We ran LDA on BaZnO2 [P3121] (remark: doubtful: it includes the strain energy of another functional's geometry) and found that its E_f is -2.37 eV/atom.

When TiZnIn₂ [P4/mmm] is calculated with HSE06, the E_f is -0.15 eV/atom.

We ran WC on TaPO₅ [P4/nmm] (remark: doubtful: it includes the strain energy of another functional's geometry) and found that its E_f is -2.57 eV/atom.

We ran RPA@r2SCAN on Sc₂O [P3̄m1] and found that its E_f is -2.05 eV/atom.

When SrCa3Sb4N4 [Cm] is calculated with PBEsol, the E_f is -0.59 eV/atom.

When NbGe2 [Fddd] is calculated with r2SCAN+SOC, the E_f is -0.29 eV/atom. When NbGe2 (hexagonal, P6222) is measured, the formation enthalpy is -87.1 kJ/mol, or -0.301 eV/atom (298 K, derived from disproportionation temperature and thermodynamic data).

When Sc₂PtPd [P4/mmm] is calculated with SCAN, the E_f is -1.26 eV/atom.

We ran mBEEF on RbInPH [P6₃mc] and found that its E_f is -0.39 eV/atom.

When W₂ZnSi₃ [P4mm] is calculated with SCAN, the E_f is 0.01 eV/atom.

We ran MACE-MPA-0 (machine-learned potential) on Li2AuCu3 [P4/mmm] and found that its E_f is -0.04 eV/atom.

We ran optB88-vdW on CdY₂ScN [P4/mmm] (remark: doubtful: it includes the strain energy of another functional's geometry) and found that its E_f is -1.04 eV/atom.

We ran LDA on In₂GeBi₂ [C2/m] (remark: doubtful: it includes the strain energy of another functional's geometry) and found that its E_f is 0.10 eV/atom.

When LuSc₃O₆ [R3] is calculated with r2SCAN, the E_f is -3.83 eV/atom.

When ordered Si₀.₅Ge₀.₃₇₅Sn₀.₁₂₅ [P3m1] is calculated with HSE06, the E_f is 0.08 eV/atom.

We ran r2SCAN on ScTiAg4Al2 [P4/mmm] and found that its E_f is -0.21 eV/atom.

We ran r2SCAN+SOC on W₂MoC₂Si [Amm2] (remark: doubtful: it includes the strain energy of another functional's geometry) and found that its E_f is -0.01 eV/atom.

We ran PET-MAD-S 1.6 (machine-learned potential) on LuCuCd [P6₃/mmc] and found that its E_f is -0.18 eV/atom.

When IrPt₅ [C2/m] is calculated with PBEsol, the E_f is 0.04 eV/atom.

We ran LDA on Pd₈Ga [I4/mmm] (remark: doubtful: it includes the strain energy of another functional's geometry) and found that its E_f is -0.21 eV/atom.

When NaSc₂BiO₆ [R3] is calculated with LDA, the E_f is -2.54 eV/atom.

We ran BLYP on Ti₂CuAl [Amm2] (remark: doubtful: it includes the strain energy of another functional's geometry) and found that its E_f is -0.20 eV/atom.

When In₄NSb₃ [P3m1] is calculated with mBEEF, the E_f is 0.13 eV/atom.

When In₂GaAlAs₄ [I4̄] is calculated with LDA (remark: doubtful: it includes the strain energy of another functional's geometry), the E_f is -0.29 eV/atom.

When Cu₂GeSeTe₂ [Cmc2₁] is calculated with PBEsol, the E_f is -0.08 eV/atom.

We ran LDA on RaPbSeO6 [P312] (remark: doubtful: it includes the strain energy of another functional's geometry) and found that its E_f is -1.60 eV/atom.

When Zn₂Cd₃In₂S₈ [F222] is calculated with r2SCAN+D3(BJ)-ATM (remark: doubtful: it includes the strain energy of another functional's geometry), the E_f is -0.86 eV/atom.

When NaGeAs [P3m1] is calculated with PBEsol+D3, the E_f is -0.26 eV/atom.

When TaWGeSi₃ [P4mm] is calculated with r2SCAN, the E_f is -0.24 eV/atom.

We ran r2SCAN on Cd₂HgZn₂S₅ [R3m] and found that its E_f is -0.74 eV/atom.

We ran LDA on TiAs₂O₆Cl₂ [P3̄] and found that its E_f is -1.76 eV/atom.

We ran r2SCAN on Sc₃Pd₂Ru [P4/mmm] and found that its E_f is -0.88 eV/atom.

We ran PBEsol on RbTaO₃ [R3̄] and found that its E_f is -2.67 eV/atom.